Simulation summary

When AgGeSbO5 in Pna2_1, orthorhombic is calculated with r2SCAN+rVV10, the mean atomic volume is 13.8 Å3/atom.

When ScTcC2 in P6_3/mmc, hexagonal is calculated with r2SCAN meta-GGA, the magnetic moment per atom is 0.00 Bohr magnetons per atom.